GGA-PBE gives WC-type NNb a min. optical phonon freq. at Γ (imag. as negative) of 500.8 cm^-1. PET-OMat-S (machine-learned potential) gives B<sub>3</sub>C<sub>3</sub>La (R3m, rhombohedral) (remark: doubtful: it relaxed to a cell whose proportions differ from the given one's by over 8%) a min. optical phonon freq. at Γ (imag. as negative) of -93.40 cm^-1. PET-MAD-S 1.6 (machine-learned potential) predicts that rock-salt NTi (+3% biaxial strain parallel to (001)) has a min. optical phonon freq. at Γ (imag. as negative) of 455.0 cm^-1. LDA predicts that ordered In<sub>0.5</sub>Ga<sub>0.5</sub>S (P6<sub>3</sub>mc, hexagonal) has a min. optical phonon freq. at Γ (imag. as negative) of 26.06 cm^-1.